formula  space group  case  method  remark  resistivity at 295 K for a film thickness of 5 nm [μΩ-cm]  resistivity at 295 K for a film thickness of 10 nm [μΩ-cm]  resistivity at 295 K for a film thickness of 20 nm [μΩ-cm]
Ta₂Be  I4/mcm  monocrystalline with (111) top facet, current flow in the plane of that facet and normal to [101̄], zero surface specularity  r2SCAN + a Boltzmann size-effect model  not checked against measurements; its bulk resistivity comes from a calculation that missed its lab check  48.3  40.7  37.0